the reaction Ni(iPr-amd)* + H* → Ni* + HiPr-amd* on Ni/Si-terminated NiSi(010) (axes b < a < c), HiPr-amd: N,N'-diisopropylacetamidine, iPr-amd: N,N'-diisopropylacetamidinate / harmonic transition-state theory on rev-vdW-DF2 (remark: this method missed its lab check on barriers) / log10 of the site-normalized forward rate constant in s⁻¹ at unit coverages, 200 °C: -1.5 / log10 of the site-normalized forward rate constant in s⁻¹ at unit coverages, 300 °C: 1.1 / log10 of the site-normalized forward rate constant in s⁻¹ at unit coverages, 400 °C: 2.9 / log10 of the reverse rate constant in s⁻¹ at 300 °C, per site at unit coverages: 5.5
SiH3CH3* → SiH2CH3* + H* on Cl-precovered, Si-terminated Mo3Si(110) (8.9 Cl/nm²), simulation cell of 1.35 nm² in the surface plane / harmonic transition-state theory on optB88-vdW//rev-vdW-DF2 (remark: the same calculation in rev-vdW-DF2 missed its lab check on clean surfaces' barriers; the layer rearranges into a higher form than its reference, and a lower one may exist; only an estimate, as no saddle converged) / log10(k_f/s⁻¹) at 200 °C: -1.4 / log10(k_f/s⁻¹) at 300 °C: 0.7 / log10(k_f/s⁻¹) at 400 °C: 2.1 / log10 of the reverse rate constant in s⁻¹ at 300 °C, per site at unit coverages: 9.3 / log10 of the reactive sticking coefficient at 300 °C, neglecting site blocking by the layer: -12.0
reaction Ni(CH3CH(CH2)CH3)Cl* + H* → NiCl* + CH3CH(CH3)CH3* on Al-terminated Ni2Al3(10-11) / harmonic transition-state theory on r2SCAN+rVV10//rev-vdW-DF2 (remark: the same calculation in rev-vdW-DF2 missed its lab check on barriers; the path may rise further; only an estimate, as no saddle converged) / log10 of the site-normalized forward rate constant in s⁻¹ at unit coverages, 200 °C: 1.5 / log10 of the site-normalized forward rate constant in s⁻¹ at unit coverages, 300 °C: 3.5 / log10 of the site-normalized forward rate constant in s⁻¹ at unit coverages, 400 °C: 4.9 / log10 of the reverse rate constant in s⁻¹ at 300 °C, per site at unit coverages: 5.4
surface reaction CH3OH_ads → CH3O_ads + H_ads on Rh(111) with 11.9 × 10¹⁴ cm⁻² of preadsorbed O, simulation cell of 1.01 nm² in the surface plane / harmonic transition-state theory on r2SCAN+rVV10//rev-vdW-DF2 (remark: the same calculation in rev-vdW-DF2 missed its lab check on clean surfaces' barriers; the slab's lower magnetic state isn't used) / log10(k_f/s⁻¹) at 200 °C: -1.0 / log10(k_f/s⁻¹) at 300 °C: 1.5 / log10(k_f/s⁻¹) at 400 °C: 3.2 / log10 of the reverse rate constant in s⁻¹ at 300 °C, per site at unit coverages: 10.2 / log10 of the reactive sticking coefficient at 300 °C, neglecting site blocking by the layer: -6.8